| crystal | space group | system | theory | remark | result |
|---|---|---|---|---|---|
| cubic Li4(BH4)(NH2)3 | I2_13 | - | r²SCAN | without LO-TO splitting | ω_max(Γ) 3497 1/cm |
| rhombohedral germanium arsenide | R3m | at 600 K | r²SCAN+rVV10 | - | cubic anharmonic force as a percentage of the harmonic force at classical thermal displacements 21; Γ_4ph as a percentage of Γ_total for heat-carrying phonons 17; wave-like tunneling share of κL in percent 0.00 |
| monoclinic Hf2TiNi2Pd2As4 | Pm | - | HSE06 + spin-orbit coupling | - | undoped σ/τ along the least conducting axis at 300 K 7.3 ×10¹⁸ per Ω m s; undoped σ/τ along the least conducting axis at 600 K 8.9 ×10¹⁸ per Ω m s; undoped σ/τ along the least conducting axis at 900 K 11 ×10¹⁸ per Ω m s |
| BaIn2 | Imma | - | r²SCAN | - | critical temperature Tc (Coulomb pseudopotential μ* = 0.10) 0.00 K; critical temperature Tc (Coulomb pseudopotential μ* = 0.16) 0.00 K |
| AlB2-type titanium diboride | P6/mmm | - | r²SCAN | - | mean on-site interatomic force constant (IFC) for Ti 305 N/m; mean on-site interatomic force constant (IFC) for B 307 N/m |
| monoclinic KOH·H2O | P2_1/c | - | r²SCAN | - | lattice vibrational free energy at 50 K 178 meV/atom; lattice vibrational free energy at 100 K 176 meV/atom; lattice vibrational free energy at 200 K 166 meV/atom; lattice vibrational free energy at 298 K 151 meV/atom; lattice vibrational free energy at 600 K 80 meV/atom; lattice vibrational free energy at 1000 K -57 meV/atom |
| orthorhombic Na2CuAs | Cmcm | - | r²SCAN | - | lattice vibrational free energy at 50 K 26 meV/atom; lattice vibrational free energy at 100 K 22 meV/atom; lattice vibrational free energy at 200 K 0.0 meV/atom; lattice vibrational free energy at 298 K -33 meV/atom; lattice vibrational free energy at 600 K -178 meV/atom; lattice vibrational free energy at 1000 K -429 meV/atom |
| tetragonal BaPb2BrF5 | P4/nmm | - | r²SCAN | - | first moment of the normalized barium partial phonon density of states 94 1/cm; first moment of the normalized lead partial phonon density of states 84 1/cm; first moment of the normalized bromine partial phonon density of states 67 1/cm; first moment of the normalized fluorine partial phonon density of states 233 1/cm |
| orthorhombic BaTm2S4 | Pnma | at 300 K | r²SCAN+rVV10 | - | frequency at 50% cumulative lattice thermal conductivity for 100 nm grains 59 1/cm; frequency at 90% cumulative lattice thermal conductivity for 100 nm grains 113 1/cm |
| Dy2Se3 | Pnma | - | r²SCAN | - | average energy of the polar longitudinal-optic modes 24 meV |
| rhombohedral rubidium iodate | R3m | - | r²SCAN | - | static dielectric constant ε0 7.5 |
| monoclinic Mg3TeSe2 | Cc | - | r²SCAN+rVV10 and r²SCAN | - | centre wavenumber of the strongest Raman band 276 1/cm; % of total integrated Raman intensity in the dominant peak 23; absolute Raman efficiency of the dominant peak 34 ×10⁻⁹ per cm per sr; total Raman scattering efficiency 140 ×10⁻⁹ per cm per sr; average high-frequency dielectric constant ε∞ 4.54 |